At the r2SCAN level, Ti₃Pd₂Sn₃ (P6̄2m) shows an electrons per atom (filled shells, Ti 3d) of 2.9, a band centre from the Fermi level (filled shells, Ti 3d) of -1.81 eV, an electrons per atom (filled shells, Pd 4d) of 9.3, a band centre from the Fermi level (filled shells, Pd 4d) of -3.81 eV, an electrons per atom (filled shells, Sn 5s) of 1.4 and a band centre from the Fermi level (filled shells, Sn 5s) of -7.92 eV.
According to r2SCAN, TaGa (Cmcm) has an electrons per atom (filled shells, Ta 5d) of 4.1, a band centre from the Fermi level (filled shells, Ta 5d) of -2.54 eV, an electrons per atom (filled shells, Ga 4s) of 1.0, a band centre from the Fermi level (filled shells, Ga 4s) of -8.02 eV, an electrons per atom (filled shells, Ga 4p) of 2.4 and a band centre from the Fermi level (filled shells, Ga 4p) of -4.03 eV.
At the r2SCAN level, Pd₃PtSb (C2/m) shows an electrons per atom (filled shells, Sb 5p) of 3.1 and a band centre from the Fermi level (filled shells, Sb 5p) of -4.78 eV.
At the r2SCAN level, CuSbSe (Pnma) shows an electrons per atom (filled shells, Cu 3d) of 9.8, a band centre from the Fermi level (filled shells, Cu 3d) of -2.69 eV, an electrons per atom (filled shells, Sb 5s) of 1.7, a band centre from the Fermi level (filled shells, Sb 5s) of -9.95 eV, an electrons per atom (filled shells, Sb 5p) of 3.1 and a band centre from the Fermi level (filled shells, Sb 5p) of -4.06 eV.
According to r2SCAN, CmRuCu (Imma) has an electrons per atom (filled shells, Cu 3d) of 9.7 and a band centre from the Fermi level (filled shells, Cu 3d) of -3.23 eV.
At the r2SCAN level, HfTaAlC (P6̄m2) shows an electrons per atom (filled shells, Hf 5d) of 3.0, a band centre from the Fermi level (filled shells, Hf 5d) of -3.13 eV, an electrons per atom (filled shells, Ta 5d) of 3.9, a band centre from the Fermi level (filled shells, Ta 5d) of -3.29 eV, an electrons per atom (filled shells, Al 3p) of 2.2 and a band centre from the Fermi level (filled shells, Al 3p) of -3.00 eV.
At the r2SCAN level, Fe₂NiAuN (P4/mmm) shows an electrons per atom (filled shells, Fe 3d) of 6.5, a band centre from the Fermi level (filled shells, Fe 3d) of -3.17 eV, an electrons per atom (filled shells, Ni 3d) of 8.8, a band centre from the Fermi level (filled shells, Ni 3d) of -1.75 eV, an electrons per atom (filled shells, Au 5d) of 9.7 and a band centre from the Fermi level (filled shells, Au 5d) of -5.00 eV.
According to r2SCAN+rVV10, Sr2CaTe3 (Immm) has an electrons per atom (filled shells, Te 5s) of 1.8, a band centre from the valence band top (filled shells, Te 5s) of -9.84 eV, an electrons per atom (filled shells, Te 5p) of 5.4 and a band centre from the valence band top (filled shells, Te 5p) of -1.41 eV.
According to r2SCAN+U, Sr₃LaTi₂O₈ (P1) has an electrons per atom (filled shells, La 5d) of 1.2, a band centre from the valence band top (filled shells, La 5d) of -5.22 eV, an electrons per atom (filled shells, La 4f) of 0.2, a band centre from the valence band top (filled shells, La 4f) of -4.36 eV, an electrons per atom (filled shells, Ti 3d) of 2.1 and a band centre from the valence band top (filled shells, Ti 3d) of -5.00 eV.
At the r2SCAN+rVV10 level, C₄H₁₀N₈NiS₂ (C2/c) shows an electrons per atom (filled shells, Ni 3d) of 8.5, a band centre from the valence band top (filled shells, Ni 3d) of -1.21 eV, an electrons per atom (filled shells, C 2p) of 1.7, a band centre from the valence band top (filled shells, C 2p) of -6.90 eV, an electrons per atom (filled shells, N 2p) of 3.8 and a band centre from the valence band top (filled shells, N 2p) of -6.03 eV.
According to r2SCAN+U, MnZrSnO₆ (P4₂nm) has an electrons per atom (filled shells, Mn 3d) of 4.7, a band centre from the valence band top (filled shells, Mn 3d) of -4.15 eV, an electrons per atom (filled shells, Zr 4d) of 1.7, a band centre from the valence band top (filled shells, Zr 4d) of -3.53 eV, an electrons per atom (filled shells, Sn 5s) of 0.6 and a band centre from the valence band top (filled shells, Sn 5s) of -6.80 eV.
According to r2SCAN, Sr₂Zn₃In₆ (P6̄2m) has an electrons per atom (filled shells, Zn 3d) of 10, a band centre from the Fermi level (filled shells, Zn 3d) of -7.62 eV, an electrons per atom (filled shells, In 5s) of 1.3, a band centre from the Fermi level (filled shells, In 5s) of -5.56 eV, an electrons per atom (filled shells, In 5p) of 2.6 and a band centre from the Fermi level (filled shells, In 5p) of -2.79 eV.